formula & case & theory & remark & result \\
\hline
layer of Br adatoms on C54-TiSi$_2$(131) with Si/Ti termination (lattice constants a < b < c) & cell cross-section 1.11 nm^2 & harmonic free energies on optB88-vdW//rev-vdW-DF2 & not checked against measurements; rough, and ignores reactions & θ$_{eq}$(200 °C, 10 Pa Br$_2$) 8.1 per nm²; θ$_{eq}$(300 °C, 10 Pa Br$_2$) 8.1 per nm²; θ$_{eq}$(400 °C, 10 Pa Br$_2$) 8.1 per nm² \\
atomic chlorine overlayer on the silicon-terminated (210) face of HfSi (unit cell with b < c < a) & cell cross-section 1.07 nm^2 & harmonic free energies on optB88-vdW//rev-vdW-DF2 & not checked against measurements; rough, and ignores reactions; a lower bound, as no denser layer was counted & θ$_{eq}$(200 °C, 10 Pa Cl$_2$) 9.4 per nm²; θ$_{eq}$(300 °C, 10 Pa Cl$_2$) 9.4 per nm²; θ$_{eq}$(400 °C, 10 Pa Cl$_2$) 9.4 per nm² \\
an adlayer of atomic H on Al/Cu-terminated θ-CuAl2(101) & 1.41 nm² cell & harmonic free energies on optB88-vdW//rev-vdW-DF2 & not checked against measurements; rough, and ignores reactions & θ$_{eq}$(200 °C, 10 Pa H$_2$) 0.0 per nm²; θ$_{eq}$(300 °C, 10 Pa H$_2$) 0.0 per nm²; θ$_{eq}$(400 °C, 10 Pa H$_2$) 0.0 per nm² \\
Pt(111) with an adlayer of O atoms & cell cross-section 1.29 nm^2 & harmonic free energies on r²SCAN+rVV10//rev-vdW-DF2 & rough, and ignores reactions & θ$_{eq}$(200 °C, 10 Pa O$_2$) 7.0 per nm²; θ$_{eq}$(300 °C, 10 Pa O$_2$) 7.0 per nm²; θ$_{eq}$(400 °C, 10 Pa O$_2$) 4.7 per nm² \\
N-covered Mo$_5$Si$_3$(110) surface with Si termination (atomic N adlayer) & cell cross-section 1.01 nm^2 & harmonic free energies on rev-vdW-DF2 & not checked against measurements; rough, and ignores reactions; a lower bound, as no denser layer was counted & θ$_{eq}$(200 °C, 10 Pa N$_2$) 14.9 per nm² \\
an adlayer of PF3 on Si-terminated MnP-type RhSi(011) (axes b < a < c) & 1.58 nm² cell & harmonic free energies on rev-vdW-DF2 & not checked against measurements; rough, and ignores reactions & θ$_{eq}$(200 °C, 10 Pa PF$_3$) 0.0 per nm²; θ$_{eq}$(300 °C, 10 Pa PF$_3$) 0.0 per nm²; θ$_{eq}$(400 °C, 10 Pa PF$_3$) 0.0 per nm² \\
Ru(10$\bar{1}$5) slab with a NH$_3$ adsorbate layer & cell cross-section 1.35 nm^2 & harmonic free energies on RPBE//rev-vdW-DF2 & rough, and ignores reactions & θ$_{eq}$(200 °C, 10 Pa NH$_3$) 0.0 per nm²; θ$_{eq}$(300 °C, 10 Pa NH$_3$) 0.0 per nm²; θ$_{eq}$(400 °C, 10 Pa NH$_3$) 0.0 per nm² \\
an adlayer of atomic I on Al-terminated Ni2Al3(10-11) & 1.21 nm² cell & harmonic free energies on RPBE//rev-vdW-DF2 & not checked against measurements; rough, and ignores reactions & θ$_{eq}$(200 °C, 10 Pa I2) 5.8 per nm²; θ$_{eq}$(300 °C, 10 Pa I2) 5.8 per nm²; θ$_{eq}$(400 °C, 10 Pa I2) 5.8 per nm² \\
Co(0001) with an adlayer of O atoms & cell cross-section 0.85 nm^2 & harmonic free energies on rev-vdW-DF2 & not checked against measurements; rough, and ignores reactions & θ$_{eq}$(200 °C, 10 Pa O$_2$) 16.5 per nm²; θ$_{eq}$(300 °C, 10 Pa O$_2$) 15.3 per nm²; θ$_{eq}$(400 °C, 10 Pa O$_2$) 14.1 per nm² \\
PtSi(011) (Si termination, axes b < a < c) with a NH$_3$ adlayer & cell cross-section 1.58 nm^2 & harmonic free energies on r²SCAN+rVV10//rev-vdW-DF2 & not checked against measurements; rough, and ignores reactions & θ$_{eq}$(200 °C, 10 Pa NH$_3$) 0.6 per nm²; θ$_{eq}$(300 °C, 10 Pa NH$_3$) 0.6 per nm²; θ$_{eq}$(400 °C, 10 Pa NH$_3$) 0.0 per nm² \\
an adlayer of PF3 on Si-terminated Mo3Si(110) & 1.35 nm² cell & harmonic free energies on r²SCAN+rVV10//rev-vdW-DF2 & not checked against measurements; rough, and ignores reactions & θ$_{eq}$(200 °C, 10 Pa PF$_3$) 3.7 per nm²; θ$_{eq}$(300 °C, 10 Pa PF$_3$) 2.2 per nm²; θ$_{eq}$(400 °C, 10 Pa PF$_3$) 0.0 per nm² \\
layer of atomically adsorbed nitrogen on the (110) face of tetragonal MoSi$_2$ terminated by molybdenum and silicon & cell cross-section 1.25 nm^2 & harmonic free energies on RPBE//rev-vdW-DF2 & not checked against measurements; rough, and ignores reactions; a lower bound, as no denser layer was counted & θ$_{eq}$(200 °C, 10 Pa N$_2$) 2.4 per nm² \\